Simulation summary

compound & space group & system & theory & result \\
\hline
orthorhombic Pt1 Si1 Ti1 & Pnma, No. 62 & - & PBEsol+DMFT & largest long-lived d-shell local moment in the paramagnetic state 0.076 μ_B; largest instantaneous d-shell moment m_inst 1.630 μ_B; quasiparticle mass renormalization 1.155 \\
A15 V₃Ga & - & - & PBEsol+DMFT & largest long-lived d-shell local moment in the paramagnetic state 0.457 μ_B; largest instantaneous d-shell moment m_inst 1.937 μ_B; quasiparticle mass renormalization 1.422 \\
orthorhombic O4 Ru1 W1 & Cmmm, No. 65 & 1 + 1 superlattice & PBEsol+DMFT & largest long-lived d-shell local moment in the paramagnetic state 0.291 μ_B; largest instantaneous d-shell moment m_inst 1.346 μ_B; quasiparticle mass renormalization 1.348 \\
cubic Al2 Rh1 & Fm3̄m, No. 225 & - & PBEsol+DMFT & largest long-lived d-shell local moment in the paramagnetic state 0.000 μ_B; largest instantaneous d-shell moment m_inst 1.062 μ_B; quasiparticle mass renormalization 1.028 \\
tetragonal Co1 Cu2 Ni2 & I4mm, No. 107 & - & PBEsol+DMFT & largest long-lived d-shell local moment in the paramagnetic state 1.116 μ_B; largest instantaneous d-shell moment m_inst 1.679 μ_B; quasiparticle mass renormalization 2.527 \\
CrTi2HfN4 & Cm & - & PBEsol+DMFT & largest long-lived d-shell local moment in the paramagnetic state 0.765 μ_B; largest instantaneous d-shell moment m_inst 1.840 μ_B; quasiparticle mass renormalization 2.123 \\
rhombohedral F1 Mo1 Te2 & R3̄m, No. 166 & - & PBEsol+DMFT & largest long-lived d-shell local moment in the paramagnetic state 0.175 μ_B; largest instantaneous d-shell moment m_inst 1.833 μ_B; quasiparticle mass renormalization 1.113 \\
tetragonal B1 Fe2 & I4/mcm, No. 140 & - & PBEsol+DMFT & largest long-lived d-shell local moment in the paramagnetic state 0.857 μ_B; largest instantaneous d-shell moment m_inst 1.929 μ_B; quasiparticle mass renormalization 2.099 \\
tetragonal La1 N2 V1 & P4/mmm, No. 123 & - & PBEsol+DMFT & largest long-lived d-shell local moment in the paramagnetic state 0.182 μ_B; largest instantaneous d-shell moment m_inst 1.681 μ_B; quasiparticle mass renormalization 1.323 \\
tetragonal Ge1 Pd1 Pt1 & P4/nmm, No. 129 & - & PBEsol+DMFT & largest long-lived d-shell local moment in the paramagnetic state 0.014 μ_B; largest instantaneous d-shell moment m_inst 0.707 μ_B; quasiparticle mass renormalization 1.017 \\
orthorhombic Hf1 O2 Ti1 Y6 & Pmma, No. 51 & 2 + 2 superlattice & PBEsol+DMFT & largest long-lived d-shell local moment in the paramagnetic state 0.870 μ_B; largest instantaneous d-shell moment m_inst 1.837 μ_B; quasiparticle mass renormalization 1.241 \\
hexagonal Ba2 Co3 Pb4 Rh3 & P6/mmm, No. 191 & 2 + 2 superlattice & PBEsol+DMFT & largest long-lived d-shell local moment in the paramagnetic state 0.687 μ_B; largest instantaneous d-shell moment m_inst 1.455 μ_B; quasiparticle mass renormalization 2.329 \\
Hf4Fe3Ir & P4/mmm & - & PBEsol+DMFT & largest long-lived d-shell local moment in the paramagnetic state 0.408 μ_B; largest instantaneous d-shell moment m_inst 1.687 μ_B; quasiparticle mass renormalization 1.490 \\
orthorhombic Al4 Mn2 Ni1 Pd1 & Pmmm, No. 47 & 1 + 1 superlattice & PBEsol+DMFT & largest long-lived d-shell local moment in the paramagnetic state 2.377 μ_B; largest instantaneous d-shell moment m_inst 2.815 μ_B \\
hexagonal Cr1 Mg2 Mo1 N4 & P6̄m2, No. 187 & 1 + 1 superlattice & PBEsol+DMFT & largest long-lived d-shell local moment in the paramagnetic state 0.152 μ_B; largest instantaneous d-shell moment m_inst 1.873 μ_B; quasiparticle mass renormalization 1.342 \\
MnIr2Co & P4/mmm & - & PBEsol+DMFT & largest long-lived d-shell local moment in the paramagnetic state 2.089 μ_B; largest instantaneous d-shell moment m_inst 2.769 μ_B \\